First-principles data

MS0 run on Mg3Sc4Rh [P4/mmm], neutral Sc vacancy (12-fold site), 32-atom cell finished: density of electronic states g(E) within roughly 0.4 eV on either side of the Fermi level = 0.797 states/eV per atom
r2SCAN run on Cu₆PtPdCdMg₃ [No. 160] finished: density of electronic states g(E) within roughly 0.4 eV on either side of the Fermi level = 0.299 states/eV per atom, energy relative to the composition-weighted average of Mg₄PdPtCu₆ and Cd₄PdPtCu₆ in their R-3m forms = 0.610 meV atom⁻¹
PBEsol run on intermetallic TiV₂Nb₂Cr₂ [No. 12] finished: density of electronic states g(E) within roughly 0.4 eV on either side of the Fermi level = 1.155 states/eV per atom, frequency of the highest optical mode at Γ in the computed cell = 296.8 1/cm, energy relative to the composition-weighted average of Ti₃Nb₂Cr₂ and V₃Nb₂Cr₂ in their C2/m forms = -6.502 meV atom⁻¹
HSE06 run on intermetallic BaPdZn₂ [No. 63], Ag substitutional on Pd (Ag_Pd), 1 out of 8 finished: density of electronic states g(E) within roughly 0.4 eV on either side of the Fermi level = 0.419 states/eV per atom